formula & space group & theory & result \\
\hline
La3PtCu2In3 & P-62m & DFT (r2SCAN) & product of resistivity and electron mean free path along the least favourable axis 29.6 ×10⁻¹⁶ Ω m² \\
Hf2Ir2Sn & P4/mbm & DFT (r2SCAN) & product of resistivity and electron mean free path along the least favourable axis 55.1 ×10⁻¹⁶ Ω m² \\
Ca2MoNi3P4 & P-4m2 & DFT (r2SCAN) & product of resistivity and electron mean free path along the least favourable axis 65.9 ×10⁻¹⁶ Ω m² \\
Pt6AgZn & P4/mmm & DFT (r2SCAN) & product of resistivity and electron mean free path along the least favourable axis 8.03 ×10⁻¹⁶ Ω m² \\
LaCoSi2 & R-3m & DFT (r2SCAN) & product of resistivity and electron mean free path along the least favourable axis 42.5 ×10⁻¹⁶ Ω m² \\
HfTiNbPt & P4mm & DFT (r2SCAN) & product of resistivity and electron mean free path along the least favourable axis 14.5 ×10⁻¹⁶ Ω m² \\
ZrTi3Mn2 & P4/mmm & DFT (r2SCAN) & product of resistivity and electron mean free path along the least favourable axis 27.4 ×10⁻¹⁶ Ω m²; transport spin polarization -20 % \\
Ti2Mo4Si5 & Ibam & DFT (r2SCAN) & product of resistivity and electron mean free path along the least favourable axis 40.7 ×10⁻¹⁶ Ω m² \\